Calculations on Mg substituting for Hf at the 180° domain wall on (100) in ferroelectric orthorhombic (Pca2_1) HfO$_2$ (with the tetragonal pattern reversed and the polar layers in register, charge -2, defect at (0, 0, 0) of the non-polar parent's cell, one defect per 51 Å² of wall) with HSE06 on r2SCAN+rVV10 geometries (remark: not checked against measurements; uncorrected for its images' field, which can attract the wall) yield a defect–wall interaction energy, with attraction counted as positive of 0.315 eV and a magnitude of the defect energy difference between the two domains of 0.002 eV.
Calculations on a Ru dopant on an Al site in InAlP$_2$ (space group P$\bar{4}$m2, No. 115) with HSE yield an upper limit of the stable charge-state range of 1 e.
Calculations on interstitial H near the interface of SiO2 on relaxed Si0.5Ge0.5(001) (8.6 Å into the Si0.5Ge0.5 from interface 1, bonded to 2 Si at charge +1, bonded to 1 Si at charge -1) with HISS (remark: one site in one model; the same calculation in HSE06 missed its lab check) yield a +1/-1 trap level above the Si$_{0.5}$Ge$_{0.5}$ valence band edge of 0.61 eV.
With r²SCAN, we obtain for an O atom (bonded to 1 In and 3 Ga; 2.57 Å from the defect) at an O vacancy (charge 0; the missing O was bonded to 1 In and 2 Ga; nearest metals Ga at 1.2 Å, In at 2.2 Å, Ga at 2.6 Å, Ga at 2.8 Å and Ga at 3.5 Å) in amorphous In-Ga mixed oxide with a molar In-to-Ga ratio of 1:2 (remark: not checked against measurements; a learned potential made the glass; with the core hole its sign may differ) an initial-state O 1s core-level shift (CLS) from the mean O binding energy in the defect-free film of 0.05 eV and an initial-state O 1s core-level shift (CLS) from the same atom's binding energy in the pristine structure of -0.01 eV.
With PBE0-D3(BJ)/SMD//B3LYP-D4, we obtain for Si–N bond cleavage in Si(CH$_3$)(OH)$_2$-NHSiH$_3$ (a cluster model of SiCN) by H$_2$PO$_4$⁻ in aqueous solution (3 further explicit waters, etchant at 1 mol/L, associative path) (remark: this method missed its lab check; ωB97M-V's Si-N barriers are far below those from measured etch rates) an effective activation Gibbs energy at 25 °C (maximum rise above the lowest preceding minimum, reactants included) of 64.6 kJ mol⁻¹ and a decadic logarithm of the Eyring–Polanyi rate per bond in s⁻¹ at 25 °C with etchant at 1 mol dm⁻³ of 1.5.
Calculations on an ordered monolayer of the thiol C6H5F9S (R-SH → RS* + H*, R = 1H,1H,2H,2H-perfluorohexyl, H* on a surface anion) on bare rutile SnO2(110) (3.11 molecules per nm², 2 per cell) with rev-vdW-DF2 (remark: sensitive to the slab's thickness) yield a number of gauche defects in the tails of 0 per cell, an average number of bonds to the surface of 1 per molecule and a mean S_ads–Sn_surf bond length of 2.51 Å.
With r2SCAN+rVV10, we obtain for the band of the Hf-Cl stretch of Cl bonded to Hf (mixed with the antisymmetric Hf-O stretch of OH bonded to two Hf; 2 modes per cell) at the reacting site before the step O-HfCl3* + H2O → O-HfCl2(OH)* + HCl (earlier: HfCl4 binds at O-H and loses Cl as HCl) on amorphous HfO$_2$ with 6.7 OH/nm² (1.2 nm² cell) (remark: such values missed their lab check in r2SCAN+rVV10; one small patch, and a learned potential made the glass; less sure, as it couples to atoms that were held) an intensity-weighted mean harmonic frequency of 372 cm^-1 and a harmonic wavenumber after deuteration (H → D) of 357 cm^-1.
With r²SCAN, we obtain for an In atom (bonded to 5 O; 3.71 Å from the defect) at interstitial H (charge -1; as H on metal; nearest metals In at 1.9 Å, In at 1.9 Å, Ga at 2.3 Å, In at 3.2 Å and Ga at 3.3 Å) in amorphous In-Ga mixed oxide with a molar In-to-Ga ratio of 2:1 (remark: not checked against measurements; a learned potential made the glass; usually not the lowest form at this charge; without the cell's charged background, about 0.2 eV higher per unit of positive charge; with the core hole its sign may differ) an initial-state In 1s core-level shift (CLS) from the mean In binding energy in the defect-free film of -0.53 eV and an initial-state In 1s core-level shift (CLS) from the same atom's binding energy in the pristine structure of -0.22 eV.
Calculations on a pair made of a Be dopant on a B site and a Si dopant on a B site in h-boron nitride (at the measured lattice, charge +1, spin 1/2, about C1 symmetry, nucleus: N with 3 B at 1.44 to 1.48 Å, 2.51 Å from the atom with the most spin) with PBEsol on HSE06 geometries yield a ¹⁴N Fermi contact hyperfine constant of 0.54 MHz, a dipolar hyperfine coupling T of ¹⁴N (A∥ = A$_{iso}$ + 2T) of 1.60 MHz, a C$_Q$(¹⁴N) of -0.32 MHz and a spin-up minus spin-down electron count in the atom's Voronoi cell of 0.033 electrons.
With rev-vdW-DF2, we obtain for SiCl adsorbed on Si-terminated Mo3Si(110) precovered with 11.8 O per nm² (1.35 nm² cell) (remark: this method missed its lab check on clean surfaces; the surface itself rearranges; the layer rearranges into a higher form than its reference, and a lower one may exist; an adsorbed state may be short-lived; the layer has a lower arrangement that the search missed; the clean surface was searched harder than the layer) a ΔE$_{ads}$ relative to the clean surface (positive = weaker adsorption) of 0.81 eV.
Calculations on an In atom (with a share of the trapped electrons; neighbours O at 2.22, 2.27, 2.34 and 2.39 Å; H at 2.12 Å; nearest metal In at 2.84 Å; 1.73 Å from the defect) at an O vacancy holding one H (charge -1; as H on metal; the missing O was bonded to 2 In and 2 Zn; nearest metals In at 1.7 Å, Zn at 1.9 Å, In at 2.1 Å, Zn at 2.4 Å and Ga at 3.4 Å) in amorphous InGaZnO4 (cooled at 3 K/ps) with HSE06 ΔSCF on r2SCAN geometries (remark: not checked against measurements; a learned potential made the glass; it may ionize in a larger cell; metals trap two of the electrons, and in HSE06 such forms are almost never as stable as charge +1; without the cell's charged background, about 0.2 eV higher per unit of positive charge) yield an In 3d core-level binding energy shift relative to the In average in the defect-free film of 0.11 eV.
With HSE06 on r2SCAN geometries, we obtain for an In atom (bonded to 5 O at 2.10 to 2.34 Å) in amorphous In-Ga-Zn-O (In:Ga:Zn = 4:1:1) (defect-free, quenched sample 5) (remark: such values missed their lab check, which had only other elements; a learned potential made the glass) a quadrupole coupling constant C_Q of ¹¹⁵In of 202 MHz.
With r2SCAN molecular dynamics, we obtain for one impact of a neutral 50 eV Ar atom on α-cristobalite SiO2(101) with 4.9 single silanols per nm², after adding 2.5 HCl per nm² (incident along the normal, on a line that passes 1.64 Å from O 0.3 Å below the top and 1.97 Å from H at the top, slab at 0 K, depths below the host's highest atom, negative above it) (remark: one trajectory, not a mean) an E$_{kin}$ of the slab at 26.1 fs of 1.22 eV, an E$_{kin}$ of the slab at 30.5 fs of 2.94 eV, an E$_{kin}$ of the slab at 40.1 fs of 12.88 eV, an E$_{kin}$ of the slab at 49.9 fs of 20.92 eV, an E$_{kin}$ of the slab at 106.9 fs of 15.73 eV and an E$_{kin}$ of the slab at 285.9 fs of 11.11 eV.
With HSE06 ΔSCF on r2SCAN+rVV10 geometries, we obtain for an O atom (bonded to 2 Si of the surface) of adsorbed atomic O on amorphous Si3N4 with 4.3 F and 4.3 NH per nm² (coverage 0.86 per nm²) (remark: not checked against measurements; one small patch, and a learned potential made the glass; the surface is metastable, as it has a lower form; a bond of the surface opens) an oxygen 1s core-electron binding energy shift (ΔCEBE) from O bonded to 2 H in gaseous H$_2$O of -2.65 eV.
Calculations on an O atom (bonded to 2 Ga and 1 Zn; 2.61 Å from the defect) at interstitial H (charge -1; as H on metal; nearest metals Ga at 1.8 Å, In at 2.1 Å, Ga at 2.5 Å, Zn at 2.6 Å and Ga at 2.6 Å) in amorphous In-Ga-Zn oxide (In:Ga:Zn = 1:3:2) with HSE06 on r2SCAN geometries (remark: such values missed their lab check; a learned potential made the glass; usually not the lowest form at this charge) yield a ¹⁷O NMR quadrupolar coupling parameter C_Q of 6.07 MHz.
With r²SCAN, we obtain for an O atom (bonded to 2 In and 1 Ga; 2.99 Å from the defect) at an O vacancy holding one H (charge -1; as H on metal; the missing O was bonded to 3 In and 1 Zn; nearest metals In at 2.0 Å, Zn at 2.2 Å, In at 2.3 Å, In at 2.3 Å and Ga at 3.0 Å) in amorphous In-Ga-Zn oxide (In:Ga:Zn = 3:1:1) (remark: not checked against measurements; a learned potential made the glass; it may ionize in a larger cell; metals trap two of the electrons, and in HSE06 such forms are almost never as stable as charge +1; includes a lasting rearrangement of the glass; without the cell's charged background, about 0.2 eV higher per unit of positive charge; with the core hole its sign may differ) an initial-state O 1s core-level shift (CLS) from the mean O binding energy in the defect-free film of -0.48 eV and an initial-state O 1s core-level shift (CLS) from the same atom's binding energy in the pristine structure of -0.35 eV.
With PBEsol on r2SCAN geometries, we obtain for a Cr dopant on an Al site in platinum dialuminide (space group Fm$\bar{3}$m, No. 225) (rich limits set by the pure elements or spontaneous vacancies, ignoring other compounds) (remark: not checked against measurements) a solution energy of Cr under Pt-rich conditions, relative to bulk Cr of 0.75 eV and a solution energy of Cr under Al-rich conditions, relative to bulk Cr of 2.05 eV.
Calculations on an ordered monolayer of the phosphonic acid C10H6F17O3P (R-PO(OH)2 → RPO3H* + H*, R = 1H,1H,2H,2H-perfluorodecyl, H* on a surface anion) on pristine AlN(10$\bar{1}$0) with BEEF-vdW on rev-vdW-DF2 geometries (remark: this kind of calculation missed its lab check; at one density or more, protons moved, so the layer isn't quite the equation's product) yield a surface density that minimises the energy per adsorbed molecule (2.16, 2.59 and 3.24 compared) of 3.24 molecules/nm².
Calculations on an In atom (with a share of the trapped electrons; neighbours O at 2.08, 2.09 and 2.28 Å; nearest metal Zn at 2.60 Å; 2.93 Å from the defect) at interstitial H (charge -1; as a hydroxyl; nearest metals Zn at 2.4 Å, In at 2.8 Å, In at 2.9 Å, In at 3.0 Å and In at 3.1 Å) in amorphous In-Zn oxide (In:Zn = 2:1) with r²SCAN (remark: not checked against measurements; a learned potential made the glass; metals trap two of the electrons, and in HSE06 such forms are almost never as stable as charge +1; without the cell's charged background, about 0.2 eV higher per unit of positive charge; with the core hole its sign may differ) yield an initial-state In 1s core-level shift (CLS) from the mean In binding energy in the defect-free film of 0.35 eV and an initial-state In 1s core-level shift (CLS) from the same atom's binding energy in the pristine structure of 0.45 eV.
With RPBE on r2SCAN+rVV10 geometries, we obtain for the Rh/o-HfO$_2$/Rh stack in short circuit ((001)-oriented Pca2_1 film, (110)-oriented metal) (8 cation planes thick, fcc Rh strained to fit the film, abrupt single-domain model, polarization counted from cubic fluorite, polarized from bottom to top, with one O moved from the film's outermost layer into the electrode at the bottom interface, one per 79 Å², neutral cell) (remark: the same calculation in r2SCAN+rVV10 missed its lab check) an energy with that O displaced into the electrode, relative to leaving it in place of 3.07 eV.
Calculations on a surface Si atom (bonded to 3 Si, and to C of the adsorbate; 1.1 Å below the adsorbate-free surface's top heavy atom; one of 2 alike) beside reacted InMe3 (split into CH3In (on Si) and 2 × CH3 (on Si)) on bare Si(111) reconstructed 2×2 with adatoms and rest atoms (coverage 0.65 per nm²) with r2SCAN on r2SCAN+rVV10 geometries (remark: the real surface's full reconstruction is left out; other products may be lower) yield a Q$_{Bader}$ of Si (ground state) of 0.81 e, a net Bader charge of the core-ionized silicon atom, core-hole charge included of -0.66 e and a peak-to-peak variation of the initial-state silicon 2p3/2 shift among like atoms of 0.08 eV.
Calculations on a Ga atom (with a share of the trapped electrons; neighbours O at 1.91, 1.91 and 1.94 Å; nearest metal Ga at 2.45 Å; 1.66 Å from the defect) at an O vacancy holding one H (charge -1; as H on metal; the missing O was bonded to 3 Ga; nearest metals Ga at 1.5 Å, Ga at 1.7 Å, Ga at 2.0 Å, Ga at 3.1 Å and Ga at 3.3 Å) in Ga$_2$O$_3$ with an amorphous structure with r²SCAN (remark: not checked against measurements; a learned potential made the glass; metals trap two of the electrons; without the cell's charged background, about 0.2 eV higher per unit of positive charge; with the core hole its sign may differ) yield an initial-state Ga 1s core-level shift (CLS) from the mean Ga binding energy in the defect-free film of -0.30 eV and an initial-state Ga 1s core-level shift (CLS) from the same atom's binding energy in the pristine structure of -0.15 eV.
With r²SCAN, we obtain for a Ru dopant on an Al site in GaAl$_3$P$_4$ (space group P$\bar{4}$3m, No. 215) (an ordered alloy) a QTAIM charge of the Ru atom with the defect in the +1 charge state of 0.24 e, a QTAIM charge of the Ru atom with the defect in the 0 charge state of 0.22 e and a QTAIM charge of the Ru atom with the defect in the -2 charge state of 0.11 e.
With r2SCAN+rVV10, we obtain for the etch step (*Cl)2(*O)2AlCl → the surface without it + AlCl3(g) (AlCl3 leaving; once the site has reacted with 3 HCl) on adsorbate-free (1$\bar{1}$02) surface of alpha-phase Al$_2$O$_3$ (1.22 nm² cell) (remark: the saddle covers only part of the step; so low a frequency is only rough) a transition-state imaginary frequency ν‡ (lower limit) of 37 cm^-1.